CoSi2 in I4/mcm, at 3 gigapascals by PET-OMAD-S (machine-learned potential) → lowest ω_opt(Γ) (< 0 if imaginary) 178.8 cm^-1